Computed values

Q: What does rSCAN give for K2Pt3Se4 (space group No. 69) (remark: doubtful: it includes the strain energy of another functional's geometry)?
A: The energy of formation is -0.8 eV per atom.

Task: estimate the DFT-PBEsol result for Bi2MgO6 (space group No. 12).
Answer: energy of formation -1.0 eV per atom

Q: What does DFT (LDA) give for GaIn3Se4 (space group No. 160) (remark: doubtful: it includes the strain energy of another functional's geometry)?
A: The energy of formation is -0.5 eV per atom.

Task: estimate the SevenNet-0 (machine-learned potential) result for Rh2V (space group No. 63).
Answer: energy of formation -0.4 eV per atom